According to B3LYP, CsRbAuSb [P21/m] (on the lattice of CsRbAgSb) has a theoretical VBM–CBM gap of 1.98 eV.